DFT results

r²SCAN+rVV10 run on one H2S molecule on free-standing monolayer h-BN with a triangular nine-atom hole (six B and three N) whose 9 rim atoms each carry one H, at the transition state for permeation (remark: within the noise) finished: harmonic wavenumber of the guest with the sheet held still (8th highest mode) = 95 cm-1, imaginary wavenumber along the path with the sheet held still = 41 cm-1